According to LAK on r2SCAN geometries, an In atom (bonded to 5 O; to 6 O without the defect; 2.23 Å from the defect) at an O vacancy (charge +2; the missing O was bonded to 2 In and 1 Zn; nearest metals In at 2.2 Å, Ga at 2.4 Å, Zn at 2.7 Å, Ga at 3.0 Å and In at 3.0 Å) in InGaZnO$_4$ (amorphous) (remark: such values missed their lab check, which had only other elements; a learned potential made the glass) has a quadrupole coupling C_Q of ¹¹⁵In of -201 MHz.